DFT results

r2SCAN+rVV10//rev-vdW-DF2 gives SiH(CH3)3(a) → Si(CH3)3(a) + H(a) on the Mo(110) surface with a preadsorbed oxygen density of 10.7 atoms/nm² (supercell area of 1.12 nm²) (remark: the same calculation in rev-vdW-DF2 missed its lab check on clean surfaces' barriers; the layer has a lower arrangement that the search missed; the barrier may be too high, as the path starts above the reactants' lowest state; the saddle has no imaginary mode on a rigid slab; the clean surface's value is doubtful; it binds differently on the clean surface) an energy of the transition state less that on the clean surface, both relative to the gas of 0.02 eV.
rev-vdW-DF2 gives the breakup of surface-bound CH3OH into adsorbed CH3 and OH fragments on the (0001) face of ruthenium already carrying 2.9 CH2CHCH2 per square nanometer (supercell area of 1.02 nm²) (remark: this method missed its lab check on clean surfaces' barriers; the program warned about an electronic state; a lower path, on which other bonds change too, may exist; it binds differently on the clean surface) an energy of the transition state less that on the clean surface, both relative to the gas of 0.14 eV.
RPBE//rev-vdW-DF2 gives H abstraction from HCOOH* forming COOH* and H* on Ir(111) functionalized with 1.9 acac per nm² (1.61 nm² cell, acac: acetylacetonate) (remark: the clean surface's cell may differ in width) an energy of the transition state less that on the clean surface, both relative to the gas of 0.15 eV.
optB88-vdW//rev-vdW-DF2 gives the reaction Ni(Cp)* → Ni(cyclo[CCHCHCHCH])* + H* on Si-terminated NiSi2(111) precovered with 15.6 Ni per nm² (supercell area of 1.15 nm²) (remark: the same calculation in rev-vdW-DF2 missed its lab check on clean surfaces' barriers; it binds differently on the clean surface) an energy of the transition state less that on the clean surface, both relative to the gas of -0.71 eV.
RPBE//rev-vdW-DF2 predicts that AlH(CH3)2_ads → AlH(CH3)_ads + CH3_ads on the Al/Sc-terminated (111) face of Al3Sc (areal density of preadsorbed Sc = 10.3 nm⁻²) (supercell area of 1.16 nm²) (remark: the program warned about an electronic state; the clean surface's value is doubtful; further bonds break past the saddle) has an energy of the transition state less that on the clean surface, both relative to the gas of -1.13 eV.
RPBE//rev-vdW-DF2 predicts that the reaction Ti(C6H6)2* → Ti(cyclo[CCHCHCHCHCH])(C6H6)* + H* on Si-terminated C54-TiSi2(111) precovered with 5.5 I per nm² (supercell area of 1.82 nm²) (remark: the barrier may be too low, as DFT didn't follow the whole path; it binds differently on the clean surface) has an energy of the transition state less that on the clean surface, both relative to the gas of 0.95 eV.
rev-vdW-DF2 predicts that the reaction HCl* → Cl* + H* on Ni-terminated δ-Ni2Si(100) (axes b < a < c) precovered with 3.8 SiCl per nm² (supercell area of 1.05 nm²) (remark: this method missed its lab check on clean surfaces' barriers; the clean surface's value is doubtful) has an energy of the transition state less that on the clean surface, both relative to the gas of -0.19 eV.
RPBE//rev-vdW-DF2 gives the reaction Cu(P(CH3)3)(acac)* + H* → Cu(P(CH3)3)* + Hacac* on Al-terminated θ-CuAl2(001) precovered with 16.4 H per nm² (1.83 nm² cell, Hacac: acetylacetone (enol), acac: acetylacetonate) (remark: the barrier may be far too high, as the path may not begin at the reactant's lowest pose; the surface itself rearranges; the layer rearranges into a higher form than its reference, and a lower one may exist; may include a further rebuilding of the surface; the clean surface was searched harder than the layer; only an estimate, as no saddle converged; the clean surface's cell may differ in width; the clean surface's value is doubtful) an energy of the transition state less that on the clean surface, both relative to the gas of 2.98 eV.